Simulation summary

According to r2SCAN meta-GGA, MgCd2S3 (#186) (under biaxial strain of +1% in the (10-10) plane) has an energy relative to the unstrained cell of 1.088 meV/atom and a mean in-plane stress, positive in tension of 0.820 GPa.
At the GGA-PBE level, B1 HfN (under uniaxial strain of -3% in the [001] direction, other dimensions fixed) (remark: doubtful) shows an energy relative to the unstrained cell of 21.82 meV/atom.
At the PET-OMat-S (machine-learned potential) level, SnGeSi6O16 (#5) (under biaxial strain of +1% in the (010) plane) shows an energy relative to the unstrained cell of 0.421 meV/atom and a mean in-plane stress, positive in tension of 0.414 GPa.
According to SevenNet-l3i5+D3(BJ) (machine-learned potential), In3GaAl2Sb6 (Cm) (+1.2% uniaxial strain along [100]) has an energy relative to the unstrained cell of 0.636 meV/atom and a uniaxial stress, positive in tension of 0.536 GPa.
At the Stillinger-Weber (force field) level, Cd6S3Se2Te (P3m1) (+1.5% biaxial strain in the (0001) plane) shows an energy relative to the unstrained cell of 4.241 meV/atom and a mean in-plane stress, positive in tension of 1.626 GPa.
At the PET-OMat-S (machine-learned potential) level, Ag11CuSn4 (Amm2) (+1.6% biaxial strain in the (001) plane) shows an energy relative to the unstrained cell of 2.126 meV/atom and a mean in-plane stress, positive in tension of 1.149 GPa.
According to MACE-MPA-0 (machine-learned potential), ScAl3O6 (R3) (+3.6% uniaxial strain along [0001], other dimensions held) has an energy relative to the unstrained cell of 12.21 meV/atom and a uniaxial stress, positive in tension of 11.36 GPa.
At the SevenNet-0 (machine-learned potential) level, GaAlN2 (#160) (applied [11-20]–[1-100] shear of +2.25%) shows an energy relative to the unstrained cell of 2.001 meV/atom and a shear stress of 2.550 GPa.